Calculated properties

CHCHCCH* + O* -> CHCHCC* + OH* on Ru (10$\bar{1}$5) was studied in rev-vdW-DF2 (remark: this method missed its lab check), where its activation energy relative to the separately adsorbed reactants equals 1.34 eV.
Within PBEsol on r2SCAN+rVV10 geometries, a free-standing (111) film of 5 cation layers cut from polar orthorhombic (Pca21) Hf0.5Zr0.5O2 (polar axis c, Hf and Zr in alternate planes, with 6 H2O taken up on each face per 45 Å² cell) (remark: not checked against measurements; some molecules are loosely bound and turn easily; sensitive to the arrangement of H) is found to have a vacuum-level shift on going from the negatively to the positively polarised face of -2.54 eV.
a 3-layer stack of α-In2Se3 (fourfold side down) in AbBcA BaAcB AbBcA stacking (sites lettered from the bottom, anions in capitals) was studied in DFT-LDA (remark: not checked against measurements; rough, as the gap is nearly or fully closed), where its electrostatic potential jump from the vacuum below to the vacuum above equals -2491.2 mV and its 2D sheet polarization normal to the plane (positive toward the top) equals -22.058 pC/m.
a free-standing (011) film of 8 cation layers cut from monoclinic (P21/c) ZrO2 (at -3% biaxial strain, bare) was studied in r2SCAN+rVV10 (remark: not checked against measurements), where its surface energy per unit area (mean of both faces, relative to the equally strained crystal) equals 1.77 J m-2, its ΔE vs. unstrained bulk m-phase (P21/c) equals 556.8 meV per cation, its relative energy of the identically strained bulk counterpart (unstrained monoclinic P21/c bulk taken as zero) equals 62.7 meV per cation and its unsigned vacuum potential jump ΔV$_{vac}$ between opposite faces equals 0.00 eV.
the gas-phase reaction SnCl4 + NH3 → SnCl3(NH2) + HCl was studied in PBE0-D3(BJ), where its absolute value of the TS imaginary frequency equals 428 cm⁻¹, its length of the N-H bond being cleaved at the first-order saddle point equals 1.371 angstrom, its length of the Sn-Cl bond being cleaved at the first-order saddle point equals 3.247 angstrom, its r‡(Cl···H), forming equals 1.474 angstrom and its r‡(Sn···N), forming equals 2.066 angstrom.
Within HSE06 hybrid DFT, near-interface N vacancy in Al$_{2}$O$_{3}$/Al$_{0.25}$Ga$_{0.75}$N(0001) (6.1 Å into the Al0.25Ga0.75N from interface 2, the N face, (000-1), of Al0.25Ga0.75N against Al2O3, at a site bonded to 1 Al + 3 Ga) (remark: one site in one model; a metastable level; this method missed its lab check) is found to have an E$_{T}$,vert(+3→+2) − E$_{V}$(Al$_{0.25}$Ga$_{0.75}$N) of 1.62 eV, a reorganisation energy released in charge state +2 after vertical charge transition from +3 of 1.02 eV, an E$_{T}$,vert(+2→+3) − E$_{V}$(Al$_{0.25}$Ga$_{0.75}$N) of -0.34 eV, a reorganisation energy released in charge state +3 after vertical charge transition from +2 of 0.94 eV and a ΔQ (+3/+2) of 3.7 amu^½ Å.
wurtzite Zn$_{0.67}$Mg$_{0.33}$O with 6.25% uncompensated vacancies on the oxygen sublattice (stress-free, one quasi-random Zn32Mg16O45 cell) was studied in HSE06 on r2SCAN+rVV10 geometries (remark: this method missed its lab check), where its theoretical bandgap (counting any defect levels) equals 3.54 eV.
SiHN(C(CH$_{3}$)(NCH(CH$_{3}$)$_{2}$))(CH(CH$_{3}$)$_{2}$)* → SiN(C(CH$_{3}$)(NCH(CH$_{3}$)$_{2}$))(CH(CH$_{3}$)$_{2}$)* + H* on Si-terminated CoSi$_{2}$(111) was studied in rev-vdW-DF2, where its transition-state Si–H bond length for the bond being broken equals 1.76 angstrom, its modulus of the imaginary harmonic frequency of the transition structure on a rigid slab equals 345 cm⁻¹, its transition-state net Bader charge of the adsorbate equals -0.36 e and its zero-point vibrational energy correction to the forward reaction barrier equals -0.06 eV.
Si2Cl6 adsorbed on a full inhibitor layer of (dimethylamino)trimethylsilane (bound by SiMe3(NMe2) + H* → SiC3H9* + C2H7N; 2.8 per nm²), less one molecule per cell, on amorphous SiO2 with 4.1 OH per nm² (1.45 nm² cell, gas at 10 Pa) was studied in transition-state theory on ωB97M-V//r2SCAN+rVV10 (remark: not checked against measurements; one patch of a glass that a learned potential made; the slab has a lower form; with estimated vibrations), where its base-10 logarithm of the equilibrium fractional coverage of the intact adsorbate at 400 °C, without reactions equals -8.9.
polar orthorhombic (Pca21) HfO$_{2}$ with Ce on 6.25% of the cation sites ((001) film at -2% biaxial strain, one quasi-random Hf30Ce2O64 cell, lowest unconstrained path found for polarization reversal in 32 formula units) was studied in DFT-LDA (remark: not checked against measurements; the path passes a structure below both polar states), where its ferroelectric switching energy barrier equals 37.6 meV per formula unit.
Ga substituting for Zn neighboring a vacant Zn site in wurtzite ZnO (space group P6$_{3}$mc) (charge 0, spin 1/2, about C1 symmetry, nucleus: O with 4 Zn at 1.96 to 1.99 Å, 3.01 Å from the atom with the most spin, the higher in isotropic coupling's size of 2 such) was studied in r2SCAN on HSE06 geometries (remark: in a test radical the isotropic part was over 25% off the all-electron value), where its ¹⁷O A$_{iso}$ equals -4.77 MHz and its anisotropic ¹⁷O hyperfine coupling constant b (A∥ = a + 2b) equals -7.28 MHz.
Within r2SCAN meta-GGA, Si substituting for O in yttrium aluminum garnet (Al$_{5}$Y$_{3}$O$_{12}$) is found to have a Q$_{Bader}$(Si), q = +6 of 3.31 e, a Q$_{Bader}$(Si), q = +4 of 1.77 e, a Q$_{Bader}$(Si), q = +2 of 0.31 e, a Q$_{Bader}$(Si), q = 0 of -1.07 e, a Q$_{Bader}$(Si), q = -1 of -1.80 e and a Q$_{Bader}$(Si), q = -2 of -2.35 e.